When Y$_2$VAsO$_8$ (I$\bar{4}$m2) is calculated with LDA, the transverse speed of sound in a polycrystal is 3.445 km/s and the elastic Debye temperature is 493.6 K.